Calculated properties

| Formula | Theory | Remark | Inverse interface capacitance (electronic response only) [m²/F] | ΔEOT (frozen ions) [Å] |
|---|---|---|---|---|
| I41/amd HfSiO4(101) on Im-3m Ta(110) | r²SCAN+rVV10 | an idealized interface; this method failed its lab check | -0.8 | -0.3 |